DFT results

LAK with a full core hole on r²SCAN geometries run on amorphous In-Ga-Zn oxide (In:Ga:Zn = 2:2:1), O atom (of a hydroxyl; neighbours Ga at 1.86 Å (which has 4 O), In at 2.09 Å (6 O); H at 1.034 Å; 1.03 Å from the defect) at interstitial H (charge +1; as a hydroxyl; nearest metals Ga at 2.5 Å, Ga at 2.5 Å, In at 2.6 Å, Ga at 2.7 Å and In at 3.1 Å) (remark: such values missed their lab check; a learned potential made the glass) finished: O K-edge absorption onset shift relative to the same atom without the defect = 1.54 eV, shift in the center of gravity of the O K-edge absorption relative to the same atom without the defect = 1.15 eV
LAK with a full core hole on r²SCAN geometries run on melt-quenched amorphous InGaZnO4 (quench rate 270 K/ps), O atom (neighbours Ga at 1.84 Å (which has 4 O), Zn at 2.02 Å (4 O), In at 2.03 Å (4 O); 3.01 Å from the defect) at an O vacancy (charge 0; the missing O was bonded to 1 In and 2 Zn; nearest metals Zn at 1.7 Å, Zn at 1.7 Å, In at 2.5 Å, Ga at 3.6 Å and Zn at 3.6 Å) (remark: such values missed their lab check; a learned potential made the glass) finished: O K-edge absorption onset shift relative to the same atom without the defect = -0.89 eV, shift in the center of gravity of the O K-edge absorption relative to the same atom without the defect = -0.05 eV